Relaxed structures from a DFT study of F on N's site in a stack of amorphous HfO2 between TiN(001) electrodes

They can include metastable forms and reference structures, such as a clean host or a free molecule. Learned potentials proposed many of the starting structures, and made any amorphous part.

A periodic cell (FHf53N64O106Ti65), relaxed in r2SCAN:
289
Lattice="10.79 0 0 0 10.79 0 -0.3902 -0.1193 27.2244" pbc="T T T"
Ti 2.404 0.714 0.05
Ti 5.702 5.72 0.028
N 1.15 6.936 0.026
N 0.323 0.307 0.055
N 4.483 1.158 0.052
Ti 6.538 1.662 0.072
N 8.626 1.986 0.069
Ti 10.692 2.31 0.087
Ti 8.168 4.061 0.064
Ti 1.618 4.918 0.051
N 7.774 6.142 0.054
Ti 9.85 6.546 0.085
Ti 3.242 7.333 0.051
Ti 7.32 8.142 0.065
Ti 0.751 9.032 0.097
Ti 4.874 9.877 0.072
Ti 9.076 10.772 0.114
N 2.403 0.733 2.129
Ti 4.475 1.152 2.126
N 6.543 1.574 2.137
N 10.702 2.39 2.132
Ti 1.998 2.8 2.091
N 4.055 3.228 2.091
Ti 6.12 3.635 2.133
N 8.202 4.059 2.131
Ti 10.296 4.472 2.081
N 1.573 4.875 2.112
Ti 3.625 5.301 2.082
N 5.709 5.717 2.093
Ti 7.783 6.137 2.139
N 9.861 6.542 2.14
Ti 1.15 6.94 2.137
N 3.23 7.367 2.108
Ti 5.316 7.792 2.125
N 7.372 8.21 2.125
Ti 9.443 8.613 2.079
N 0.741 9.032 2.148
Ti 2.822 9.445 2.052
N 4.882 9.866 2.139
Ti 6.941 10.298 2.061
N 9.036 10.705 2.149
Ti 0.326 0.33 2.156
Ti 8.621 1.984 2.152
Ti 10.702 2.394 4.233
N 1.979 2.806 4.218
Ti 4.03 3.233 4.23
N 6.128 3.641 4.227
Ti 8.23 4.055 4.243
N 10.287 4.471 4.217
Ti 1.567 4.88 4.214
N 3.636 5.3 4.228
Ti 5.704 5.736 4.231
N 7.794 6.135 4.241
N 1.152 6.964 4.222
Ti 3.225 7.383 4.215
N 5.304 7.797 4.209
Ti 7.385 8.226 4.238
N 9.457 8.623 4.24
Ti 0.738 9.045 4.234
N 2.811 9.453 4.234
Ti 4.887 9.859 4.249
N 6.963 10.28 4.236
N 0.324 0.317 4.262
Ti 2.405 0.725 4.252
N 4.468 1.153 4.252
Ti 6.548 1.534 4.257
N 8.623 1.976 4.258
Ti 9.864 6.548 4.252
Ti 9.034 10.694 4.268
Ti 6.125 3.636 6.206
Ti 1.966 2.798 6.332
Ti 10.304 4.48 6.326
N 5.719 5.708 6.333
N 9.873 6.54 6.344
Ti 1.137 6.98 6.293
N 3.227 7.381 6.303
Ti 5.315 7.8 6.287
N 7.395 8.202 6.335
N 0.736 9.044 6.335
N 4.889 9.877 6.341
Ti 0.317 0.319 6.361
N 2.39 0.753 6.351
Ti 4.468 1.193 6.399
N 6.546 1.572 6.371
Ti 8.604 1.987 6.37
N 10.689 2.392 6.373
N 4.056 3.23 6.356
N 8.203 4.043 6.36
N 1.568 4.889 6.356
Ti 3.651 5.273 6.382
Ti 7.798 6.103 6.353
Ti 9.486 8.614 6.375
Ti 2.79 9.474 6.406
Ti 6.974 10.284 6.391
N 9.039 10.694 6.381
Ti 3.2 7.371 8.278
Ti 2.335 0.728 8.417
Ti 6.602 1.337 8.437
Ti 3.812 3.252 8.424
F 6.121 3.623 8.432
Ti 8.441 4.031 8.408
Ti 5.684 5.955 8.381
Ti 9.96 6.553 8.414
N 1.17 6.983 8.417
N 5.302 7.821 8.427
Ti 7.412 8.26 8.395
Ti 0.731 9.017 8.393
Ti 4.918 9.795 8.385
N 8.558 1.973 8.546
Ti -0.059 2.407 8.507
N 1.941 2.826 8.483
N 10.305 4.471 8.463
Ti 1.485 4.925 8.483
N 3.659 5.333 8.53
N 7.792 6.084 8.482
N 2.827 9.43 8.54
Ti 9.066 10.675 8.46
N 0.318 0.328 8.565
N 4.475 1.217 8.556
N 9.5 8.607 8.564
N 6.979 10.224 8.591
O 8.166 4.031 10.414
O 5.738 5.727 10.391
O 10.407 2.285 10.511
O 4.087 3.341 10.546
O 7.641 8.13 10.484
O 0.758 9.222 10.528
O 2.442 0.573 10.63
O 6.537 1.277 10.58
O 1.674 5.191 10.584
Hf 7.7 5.972 10.619
O 9.832 6.482 10.597
O 4.794 10.044 10.646
Hf 4.437 1.405 10.705
Hf 3.756 5.341 10.709
Hf 2.838 9.249 10.67
O 9.011 10.637 10.702
O 3.435 7.381 11.143
Hf 0.31 0.572 11.215
Hf 8.343 2.194 11.204
Hf 9.725 8.489 11.168
Hf 6.771 9.858 11.278
Hf 0.546 5.576 12.18
O 5.715 8.454 12.537
O 8.335 8.994 12.648
O 7.247 3.027 12.708
O 7.641 6.107 12.68
O 1.286 1.359 12.806
O 9.589 1.546 12.799
O 4.156 1.653 12.769
O 4.226 5.399 12.799
O 10.501 7.399 12.778
O 2.636 9.268 12.83
O -0.108 9.91 12.802
O 6.961 0.242 12.961
O 10.005 4.311 12.967
O 1.886 3.992 13.065
Hf 3.976 7.477 13.271
O 1.877 6.594 13.53
Hf 3.796 3.598 13.708
Hf 2.796 0.433 13.751
Hf 7.196 7.76 13.82
Hf 8.961 10.649 13.806
Hf 7.788 4.455 13.852
Hf 0.391 2.848 13.963
Hf 0.831 8.46 14.132
O 5.472 7.161 14.684
O 4.43 10.277 14.729
Hf 6.103 0.712 14.791
O 2.448 2.189 14.845
O 7.379 9.391 15.023
O 5.006 2.338 15.142
O 6.251 4.687 15.071
O 8.048 1.181 15.159
O 2.938 7.885 15.178
O 1.749 10.145 15.175
O 9.938 9.566 15.309
O 8.954 3.858 15.377
O 0.58 4.617 15.435
O 8.17 6.537 15.367
O -0.088 1.533 15.494
O 3.444 4.521 15.493
Hf 2.041 5.976 15.614
O 0.288 7.153 15.792
Hf 9.745 5.502 16.408
Hf 6.202 6.182 16.386
Hf 3.758 9.396 16.453
Hf 3.541 2.601 16.615
O 6.212 -0.045 16.742
Hf 9.033 2.281 16.653
Hf 0.408 10.62 16.651
Hf 8.025 9.602 16.945
O 3.289 0.654 17.076
O 4.794 7.745 17.121
O 9.335 0.407 17.405
O 7.361 2.406 17.676
O 10.197 3.628 17.703
O 7.678 5.253 17.697
O 2.1 6.362 17.684
O 1.977 9.283 17.712
O 5.017 5.179 17.804
O 7.261 7.862 17.852
O 4.941 2.501 18.044
O 2.37 3.589 17.992
O 10.129 9.092 17.987
O 1.023 1.087 18.125
O 10.056 6.4 18.273
Hf 0.797 7.737 18.533
O 4.49 9.866 18.483
Hf 5.958 0.813 18.681
Hf 6.398 3.842 18.691
O 7.576 10.402 18.855
Hf 3.291 5.221 18.954
Hf 2.679 0.098 19.059
Hf 0.685 2.875 19.125
Hf 5.388 8.085 19.055
Hf 8.317 6.51 19.41
Hf 9.525 10.378 19.601
O 9.743 1.595 19.789
O 3.8 7.038 19.935
O 6.83 2.111 20.081
O 6.383 6.618 20.088
O 0.711 10.034 20.105
O 4.438 0.997 20.192
O 4.698 4.212 20.229
O 7.63 4.535 20.234
O 8.652 8.472 20.194
O 1.959 1.63 20.422
O 2.068 4.358 20.407
O 1.153 7.083 20.396
O 10.347 3.815 20.556
O 5.96 9.336 20.606
O 3.058 9.636 20.76
Hf 8.539 2.799 20.871
O 9.369 6.247 21.197
Hf 3.437 2.842 21.491
Hf 0.446 5.354 21.511
Hf 5.749 5.367 21.683
Hf 1.509 -0.023 21.84
Hf 2.789 7.635 21.773
Hf 7.658 9.063 21.846
Hf 4.72 10.435 21.811
O 9.067 10.619 21.784
O 3.297 0.954 22.554
O 6.657 7.234 22.64
O 4.982 3.494 22.694
O 4.168 6.162 22.665
O 8.415 2.365 22.78
O 1.717 6.232 22.833
O 4.281 8.659 22.773
O 1.717 9.111 22.922
O 0.541 1.209 23.047
O 2.223 3.542 22.952
O 7.092 4.776 23.012
O 6.443 10.382 22.951
O 10.075 4.8 23.116
Hf 8.548 6.198 23.067
O 8.997 8.204 23.103
Hf 9.438 0.992 23.597
Hf 2.956 5.236 24.314
Hf 5.173 7.554 24.306
Hf 5.937 3.592 24.597
Hf 1.725 2.386 24.671
O 5.131 5.553 24.99
O 3.088 7.258 24.984
Hf 2.325 9.278 24.977
O 8.565 10.519 24.951
O 6.115 1.618 25.076
O 10.351 2.303 25.056
O 3.619 3.308 25.097
Hf 9.844 4.318 25.109
O 1.194 4.559 25.149
O 9.252 6.389 25.053
O 6.941 8.282 25.112
Hf 9.207 8.474 25.121
O 4.544 9.543 25.12
Hf 6.396 10.447 25.067
O 2.131 0.506 25.162
O 7.857 3.892 25.247
O 0.338 8.935 25.211
N 1.61 2.641 27.065
N 5.73 3.559 27.089
N 2.43 9.299 27.134
Ti 3.673 3.097 27.207
N 9.898 4.335 27.209
N 3.245 5.183 27.17
N 4.919 7.656 27.193
N 9.041 8.521 27.22
N 6.568 10.214 27.176

A periodic cell (FHf53N64O106Ti65), relaxed in r2SCAN:
289
Lattice="10.79 0 0 0 10.79 0 -0.3902 -0.1193 27.2244" pbc="T T T"
Ti 2.415 0.718 0.046
Ti 5.713 5.717 0.025
N 1.163 6.936 0.03
Ti 3.255 7.335 0.048
N 0.333 0.31 0.058
N 4.492 1.159 0.052
Ti 6.545 1.672 0.067
N 8.638 1.988 0.068
Ti 10.705 2.312 0.084
Ti 8.176 4.064 0.056
Ti 1.633 4.917 0.052
N 7.785 6.144 0.053
Ti 9.86 6.549 0.085
Ti 7.33 8.139 0.063
Ti 0.765 9.032 0.098
Ti 4.882 9.875 0.074
Ti 9.086 10.773 0.113
N 2.414 0.732 2.126
Ti 4.49 1.151 2.128
N 6.557 1.575 2.139
N 10.714 2.39 2.128
Ti 2.011 2.8 2.093
N 4.069 3.228 2.092
Ti 6.133 3.633 2.098
N 8.214 4.06 2.13
Ti 10.306 4.475 2.087
N 1.587 4.875 2.112
Ti 3.64 5.3 2.091
N 5.723 5.716 2.096
Ti 7.795 6.135 2.141
N 9.874 6.543 2.141
Ti 1.164 6.94 2.141
N 3.243 7.366 2.111
Ti 5.326 7.792 2.126
N 7.383 8.21 2.122
Ti 9.455 8.612 2.081
Ti 2.833 9.443 2.056
N 4.894 9.867 2.137
Ti 6.954 10.303 2.07
N 9.049 10.706 2.147
Ti 0.338 0.329 2.16
Ti 8.633 1.989 2.152
N 0.753 9.032 2.15
Ti 2.414 0.723 4.246
N 4.483 1.151 4.248
Ti 10.712 2.395 4.23
N 1.995 2.807 4.215
Ti 4.063 3.232 4.244
N 6.142 3.642 4.229
Ti 8.225 4.054 4.249
N 10.3 4.47 4.218
Ti 1.59 4.881 4.214
N 3.655 5.3 4.229
Ti 5.72 5.719 4.238
N 7.808 6.131 4.24
N 1.167 6.96 4.229
Ti 3.24 7.381 4.226
N 5.318 7.793 4.213
Ti 7.4 8.218 4.239
N 9.469 8.623 4.242
Ti 0.753 9.042 4.24
N 2.827 9.449 4.238
Ti 4.9 9.861 4.241
N 6.976 10.281 4.232
N 0.337 0.318 4.264
Ti 6.559 1.554 4.261
N 8.634 1.979 4.259
Ti 9.881 6.548 4.253
Ti 9.048 10.692 4.267
Ti 1.97 2.788 6.322
N 4.059 3.223 6.324
Ti 6.16 3.635 6.285
N 8.233 4.048 6.347
Ti 10.316 4.477 6.324
N 5.736 5.719 6.321
Ti 1.154 6.974 6.308
N 3.243 7.377 6.323
Ti 5.327 7.794 6.294
N 7.406 8.208 6.34
N 0.751 9.041 6.348
N 4.905 9.865 6.343
Ti 0.332 0.318 6.361
N 2.403 0.742 6.356
Ti 4.492 1.161 6.377
N 6.564 1.561 6.365
Ti 8.623 1.983 6.37
N -0.087 2.391 6.377
N 1.586 4.885 6.366
Ti 3.664 5.29 6.378
Ti 7.814 6.114 6.351
N 9.889 6.541 6.351
Ti 9.5 8.619 6.38
Ti 2.807 9.462 6.413
Ti 6.987 10.289 6.373
N 9.051 10.696 6.388
Ti 3.947 3.227 8.3
Ti 3.236 7.331 8.322
Ti 2.374 0.762 8.436
Ti 8.399 4.031 8.406
N 10.32 4.467 8.437
Ti 5.7 5.877 8.384
Ti 9.959 6.534 8.427
N 1.181 6.972 8.423
N 5.324 7.802 8.407
Ti 7.42 8.232 8.396
Ti 0.744 9.016 8.409
Ti 4.925 9.818 8.39
N 4.455 1.153 8.546
Ti 6.565 1.421 8.457
Ti -0.06 2.414 8.517
N 1.998 2.828 8.462
Ti 1.542 4.901 8.511
N 7.807 6.091 8.489
N 2.84 9.412 8.543
N 6.985 10.248 8.53
Ti 9.059 10.705 8.476
N 0.34 0.333 8.554
N 8.569 1.983 8.558
N 3.685 5.277 8.585
N 9.514 8.616 8.556
F 5.465 3.135 9.706
O 8.175 4.033 10.404
O 5.736 5.715 10.408
O 10.426 2.293 10.506
O 7.644 8.138 10.476
O 0.78 9.235 10.53
O 2.477 0.605 10.613
O 6.593 1.167 10.609
O 1.687 5.196 10.595
Hf 7.702 5.973 10.633
O 9.83 6.49 10.586
O 4.798 10.089 10.631
Hf 2.874 9.272 10.682
O 9.056 10.637 10.682
Hf 4.498 1.52 10.779
Hf 3.776 5.323 10.828
O 3.436 7.372 11.083
Hf 0.343 0.582 11.216
Hf 8.352 2.188 11.204
Hf 9.733 8.508 11.171
Hf 6.761 9.858 11.294
O 3.822 3.359 11.468
Hf 0.524 5.577 12.184
O 5.711 8.472 12.546
O 8.345 8.998 12.646
O 7.222 3.022 12.683
O 7.619 6.104 12.68
O 1.324 1.39 12.786
O 9.605 1.562 12.796
O 10.461 7.401 12.782
O 2.63 9.255 12.82
O -0.097 9.924 12.81
O 4.339 1.312 12.855
O 4.196 5.509 12.892
O 7.021 0.244 12.952
O 9.953 4.32 12.954
O 1.784 4.06 13.126
Hf 3.982 7.515 13.319
O 1.835 6.623 13.53
Hf 3.737 3.53 13.565
Hf 2.779 0.374 13.761
Hf 7.769 4.444 13.844
Hf 7.213 7.766 13.83
Hf 8.962 10.664 13.82
Hf 0.349 2.854 13.957
Hf 0.796 8.437 14.154
Hf 6.045 0.712 14.707
O 5.49 7.212 14.715
O 2.466 2.183 14.792
O 4.412 10.222 14.772
O 7.368 9.408 15.008
O 8.004 1.193 15.146
O 5.01 2.37 15.092
O 6.273 4.712 15.095
O 2.934 7.864 15.195
O 1.734 10.106 15.196
O 9.915 9.559 15.319
O 8.944 3.855 15.363
O 3.434 4.516 15.448
O 8.177 6.559 15.368
O -0.108 1.512 15.477
O 0.547 4.607 15.454
Hf 2.039 5.934 15.576
O 0.274 7.151 15.808
Hf 9.728 5.504 16.41
Hf 6.2 6.201 16.393
Hf 3.734 9.385 16.481
Hf 9.005 2.275 16.632
Hf 3.557 2.639 16.558
O 6.2 -0.015 16.724
Hf 0.39 10.611 16.658
Hf 7.981 9.63 16.933
O 3.272 0.679 17.072
O 4.772 7.746 17.148
O 9.313 0.407 17.405
O 7.356 2.417 17.681
O 10.173 3.618 17.698
O 7.675 5.267 17.703
O 2.097 6.353 17.661
O 1.964 9.294 17.736
O 5.011 5.188 17.803
O 7.246 7.875 17.852
O 4.934 2.525 18.02
O 2.365 3.588 17.976
O 10.132 9.098 17.995
O 0.994 1.087 18.128
O 10.044 6.393 18.281
Hf 0.793 7.719 18.506
O 4.484 9.886 18.491
Hf 5.941 0.833 18.655
Hf 6.39 3.853 18.687
Hf 3.281 5.222 18.931
O 7.548 10.414 18.861
Hf 2.668 0.127 19.049
Hf 0.669 2.884 19.106
Hf 5.378 8.1 19.064
Hf 8.305 6.524 19.408
Hf 9.514 10.384 19.588
O 9.727 1.6 19.793
O 3.788 7.046 19.934
O 6.815 2.129 20.076
O 6.373 6.632 20.094
O 0.691 10.063 20.125
O 4.428 1.021 20.195
O 4.69 4.219 20.227
O 7.615 4.551 20.241
O 8.639 8.486 20.196
O 1.95 1.647 20.419
O 2.062 4.369 20.398
O 1.143 7.092 20.382
O 10.336 3.828 20.546
O 5.946 9.338 20.627
O 3.051 9.655 20.762
Hf 8.527 2.808 20.863
O 9.361 6.258 21.198
Hf 3.434 2.851 21.47
Hf 0.442 5.364 21.495
Hf 5.747 5.37 21.675
Hf 1.501 -0.01 21.835
Hf 2.785 7.647 21.758
Hf 7.65 9.074 21.848
Hf 4.71 10.453 21.809
O 9.054 10.629 21.802
O 3.291 0.974 22.56
O 6.654 7.247 22.649
O 4.976 3.512 22.695
O 4.171 6.181 22.661
O 8.415 2.382 22.778
O 1.719 6.241 22.82
O 4.257 8.68 22.791
O 2.224 3.554 22.945
O 1.701 9.122 22.922
O 7.088 4.788 23.017
O 6.431 10.39 22.961
O 0.538 1.224 23.05
O 10.081 4.812 23.116
Hf 8.548 6.205 23.065
O 8.994 8.212 23.107
Hf 9.432 0.999 23.586
Hf 2.962 5.236 24.289
Hf 5.177 7.561 24.297
Hf 5.944 3.602 24.591
Hf 1.73 2.386 24.651
O 5.13 5.559 24.986
O 3.088 7.257 24.99
Hf 2.335 9.279 24.956
O 8.571 10.526 24.957
O 6.123 1.624 25.073
O 10.362 2.31 25.062
O 3.62 3.311 25.094
Hf 9.856 4.323 25.102
O 1.206 4.562 25.15
O 9.262 6.396 25.056
O 6.947 8.286 25.119
Hf 9.216 8.48 25.117
O 4.552 9.546 25.133
Hf 6.401 10.455 25.066
O 2.136 0.507 25.164
O 7.869 3.898 25.242
O 0.349 8.934 25.219
N 1.62 2.643 27.072
N 5.74 3.564 27.072
N 2.441 9.299 27.131
Ti 3.685 3.098 27.198
N 9.911 4.339 27.208
N 3.256 5.184 27.183
N 4.929 7.657 27.198
N 9.05 8.523 27.22
N 6.577 10.215 27.18
